crystal & space group & case & functional & remark & result & experiment \\
\hline
CaCu3Zn2 & Cmmm & - & PET-MAD-S 1.6 (machine-learned potential) & - & K_0 83 GPa & - \\
GeSc2S2Te2 & I-4m2, tetragonal & - & PET-MAD-S 1.6 (machine-learned potential) & without LO-TO splitting & highest-frequency Γ mode without LO–TO splitting 254 cm^-1 & - \\
NbTa5N6 & Cm, monoclinic & - & PET-OMat-S (machine-learned potential) & - & cell volume per atom 11.6 Å³ per atom & - \\
Zn4S3O & Cm, monoclinic & under biaxial strain of +2.4% in the (010) plane, other dimensions fixed & HSE06@PBE & - & calculated band gap E_g 1.68 eV & - \\
barium hypomanganate (Ba3Mn2O8) & R-3m, rhombohedral & - & WC & - & maximum spin magnetic moment on a single atom 1.546 Bohr magnetons & - \\
Zn3BeO4 & I-42m, tetragonal & - & WC & - & cell volume per atom 10.3 Å³ per atom & - \\
AlScLu2O6 & I4/m, tetragonal & under 4 GPa pressure & CHGNet 0.3.0 (machine-learned potential) & - & cell volume per atom 10.8 Å³ per atom & - \\
ordered ZnTe0.5S0.5 & P-4m2, tetragonal & - & PBE0 & - & calculated band gap E_g 2.50 eV & ZnTe0.5S0.5 (alloy): band gap = 2.36 eV \\